DFT results

Al₂La₅Se₂ (space group Cmce); r2SCAN+rVV10; formation energy: -1.14 eV/atom
Cu₂BiYO₂S₂ (space group P4mm); DFT-r2SCAN; formation energy: -1.51 eV/atom
SrGa2NpBr8 (space group P2/m); r2SCAN+rVV10; formation energy: -1.41 eV/atom
Sr4BiSbBr2 (space group P2/m); r2SCAN+rVV10; formation energy: -1.65 eV/atom
Ni₄Sr₃Sb₄ (space group I-43m); DFT-r2SCAN; formation energy: -0.59 eV/atom
CrMo₄W₇ (space group P1); DFT-r2SCAN; formation energy: 0.05 eV/atom
Mg3Pd2Ga9 (space group Immm); DFT-r2SCAN; formation energy: -0.29 eV/atom
AuCu₂Pd (space group P4/mmm); DFT-r2SCAN; formation energy: -0.14 eV/atom